Computed values

LaNi2P2 (lanthanum nickel phosphide) (space group I4/mmm, #139) was studied in RPA@r2SCAN, where its formation energy equals -0.97 eV/atom. Pt4Se3S5 (space group P3m1) was studied in r2SCAN+D3(BJ), where its formation energy equals -0.49 eV/atom. Ta6Ge2P (space group P-62m, #189) was studied in optB86b-vdW (remark: doubtful: it includes the strain energy of another functional's geometry), where its formation energy equals -0.41 eV/atom. Ta6C5 (tantalum carbide) (space group C2/m, #12) was studied in DFT-r2SCAN, where its formation energy equals -0.76 eV/atom. LaYMn2Fe2P4 (space group C222) was studied in DFT-r2SCAN, where its formation energy equals -0.85 eV/atom. Within vdW-DF-C09, CdNbPd2 intermetallic (space group P4/mmm, #123) is found to have a formation energy of -0.38 eV/atom. Within DFT-r2SCAN, Al2GaB2As5 (space group Imm2, #44) is found to have a formation energy of -0.21 eV/atom. Ir2InAl (space group P4/mmm) was studied in MS2 (remark: doubtful: it includes the strain energy of another functional's geometry), where its formation energy equals -0.50 eV/atom.